Formula; Symmetry; Theory; Remark; Energy of mixing from Bi4Te3 and Bi4Se3 in the R-3m structure [meV/atom]
Bi8 Se5 Te1; #10; DFT-LDA; doubtful: it includes the strain energy of another functional's geometry; 11.28